GaN(0001) with every outermost Ga singly capped (OH:H2O = 3:1), after adsorptive uptake of 5.7 HCl nm⁻², 1.05 nm² cell; HSE06//r²SCAN+rVV10 (remark: a rebuilt layer, which a real surface needn't reach; the polar slab has an unscreened field; the starting surface has a lower form); ΔE_vac vs. the unmodified surface (referenced to the potential deep in the slab) 0.72 eV
β-Ga2O3, hydrogen-nitrogen pair (H_i–N_O), charge +1, spin 1/2, on the O site with 3 Ga at a mean 1.87 Å, about C1 symmetry, nucleus: Ga with 3 O at 1.83 to 1.87 Å and 1 N at 1.89 Å, 1.89 Å from the atom with the most spin; DD-PBE0 on HSE06 geometries (remark: this charge is never the stable one); e²qQ/h for ⁶⁹Ga 15.3 MHz; Voronoi atomic spin population ρ -0.001 electrons
2×1-reconstructed silicon (001) surface passivated with hydrogen, reaction GeCl2(g) + H* → GeHCl2* (insertion in a surface bond) at a surface Si atom, 2.36 nm² cell; RPBE//r²SCAN+rVV10 (remark: not checked against measurements); reactant adsorption energy (negative if bound) 0.32 eV; reaction energy relative to the separated reactants -0.15 eV
AlIr (space group Pm-3m), APB on (110), with a shift of 1/2[1-11], after sliding sideways from the ideal structure, under 3% compressive strain along the plane's normal, counting the work against that constant stress; DFT (r2SCAN) (remark: rough); expansion normal to the fault plane 0.19 Å